crystal; symmetry; theory; energy of formation [eV/atom]; experiment
tetragonal strontium carbide; I4/mmm, no. 139; PET-OMATPES (a learned potential that was trained on r²SCAN), at its own relaxed structure and not DFT's; -0.14; formation enthalpy = -84.5 kJ/mol (tetragonal, 298 K)